According to rev-vdW-DF2, CuAl (201) (C2/m) (outer planes as cut: AlCu/Al/Al/Al2Cu at depths of 0.0/0.1/0.8/1.6 Å, axes: 12.1 × 4.1 × 6.9 Å) (remark: not checked against measurements) has a workfunction of 4.66 eV.
According to PBE0-D3(BJ) on r2SCAN+rVV10 geometries, the reaction Si-O + HF → Si-F + H-O of one molecule with one Si-O bond in SiCO glass without hydrogen (carbon content 9 at.%, represented by Si₄₂C₁₀O₆₄) (at one 1.7 Å bond picked for a low transition state, with the attacked Si bonded to 3 O and 1 C, and the leaving O to 2 Si at an angle of 125° to the bond) (remark: not checked against measurements; the glass is a bond-switching model) has a reactant complex energy with respect to the isolated molecule and the empty glass of -0.33 eV.
At the HSE06 on r2SCAN geometries level, a Zn atom (bonded to 4 O; 3.94 Å from the defect) at an O vacancy holding two H (charge 0; as two H on metals; the missing O was bonded to 4 In; nearest metals In at 1.9 Å, In at 2.4 Å, In at 2.6 Å, In at 3.5 Å and In at 3.6 Å) in amorphous In-Ga-Zn oxide (In:Ga:Zn = 2:1:1) (remark: such values missed their lab check; a learned potential made the glass; includes a lasting rearrangement of the glass) shows a zinc-67 quadrupolar coupling C_Q of 19.5 MHz.
At the DFT (PBEsol) level, Ni on an Al site at the Σ9 (221)[11̄0] symmetric tilt grain boundary of CsCl-structured NiAl (one antisite atom per 0.74 nm²) (remark: not checked against measurements) shows a min E_seg vs. substitutional solute in bulk NiAl (E_seg < 0: segregation favored) of -0.26 eV.
At the r2SCAN ΔSCF on r2SCAN+rVV10 geometries level, an F atom (bonded to C; one of 6 alike) of intact adsorbed octafluorocyclobutane on bare m-HfO₂(1̄11) surface (coverage 0.76 per nm²) (remark: not checked against measurements) shows a F 1s CLS vs. C-bonded F in gas-phase C₄F₈ of -0.28 eV, an initial-state contribution to the F 1s core-level shift relative to F bonded to C in gas-phase C₄F₈ of 0.51 eV and a final-state component ΔE_final of the F 1s shift from F bonded to C in C₄F₈ gas of -0.79 eV.
According to PW6B95-D3(BJ)//ωB97X-D3(BJ), the reactant complex of the gas-phase reaction Ru(chd)(CO)2 + Si(OH)(OSiH3)3 → RuH(OSi(OSiH3)3)(chd)(CO)2 (singlet; second reactant: a molecular model of a lone silanol; surface modeled: silica; chd: 1,3-cyclohexadiene) (remark: not checked against measurements) has an enthalpy relative to the separated reactants at 298 K of -120.8 kJ mol⁻¹.
At the r2SCAN meta-GGA level, Cl in the asymmetric 52.2° Σ75 (3 4̄ 0)/(2 1̄1 10) boundary of a bcc Mo bicrystal (lowest arrangement found, 2.69 solute atoms per nm²) (remark: the solute changed the boundary's structure) shows a nearest-neighbour Cl–Mo spacing (minimum) of 2.40 Å, an avg. Bader charge (Cl solutes) of -0.73 e and a Voronoi volume averaged over the chlorine impurity atoms of 17.5 Å^3.
According to PBE0-D3(BJ)/SMD//B3LYP-D4, the wet-etch step in which aqueous OH⁻ and N(CH₃)₄⁺ together break the Si-O bond of the SiO₂ model SiF₃-OSi(OH)₃ (3 further explicit waters, etchant at 1 mol/L, its parts already together, associative path) (remark: this method missed its lab check) has an activation free energy at 25 °C (largest rise from the reactants or any earlier minimum) of 67.5 kJ mol⁻¹ and a common logarithm of the transition-state theory (TST) rate per bond per second with 1 molar pre-associated etchant at 25 °C of 1.0.
According to r2SCAN meta-GGA, the Σ5 (001) twist grain boundary in bcc W has a maximum interstitial hole radius (hole center to nearest nucleus) of 2.18 Å.
At the HSE06 hybrid DFT level, an arsenic interstitial defect in Si (in its lowest form at each charge) (remark: it may have changed its form) shows a charge transition level ε(0/-1) relative to the VBM at -2% biaxial strain in the (001) plane, most favorable defect orientation of 0.875 eV.
According to transition-state theory on r2SCAN+rVV10, the reaction B-C + NH3 → B-NH2 + H-C of one molecule with one B-C bond in Si₂₈B₂₄N₅₄C₈H₁₀ model of amorphous SiBCN with 8 at.% hydrogen (at one 1.62 Å bond picked as typical, with the attacked B bonded to 2 N and 1 C, and the leaving C to 3 B and 1 Si at angles of 104°, 113° and 133° to the bond) (remark: not checked against measurements; the glass is a bond-switching model; other bonds change too; this glass's gap and easiest reactions may be those of defects; includes the molecule's move from another atom, where it may react more easily; no tunnelling or back reaction) has a decadic logarithm of the rate coefficient in s⁻¹ for a molecule in the site neighbouring the bond at 400 °C of -8.1 and a decadic logarithm of the rate coefficient in s⁻¹ for a molecule in the site neighbouring the bond at 900 °C of 0.8.
At the HSE06-D3(BJ)//r2SCAN+rVV10 level, the reaction O-H* + Mo(PhEt)2 → O-Mo(PhEt)(PhEt·H)* (Mo(PhEt)2 = bis(ethylbenzene)molybdenum) at a full inhibitor layer of acetic acid (bound by AcOH + OH* → C2H3O2* + H2O; 3.4 per nm²), less one molecule per cell, on amorphous SiO2 with 4.1 OH per nm² (1.45 nm² cell) (remark: not checked against measurements; a structure isn't fully relaxed; an unconfirmed saddle; one patch of a glass that a learned potential made; the slab has a lower form) shows an activation energy from the adsorbed state of 2.35 eV.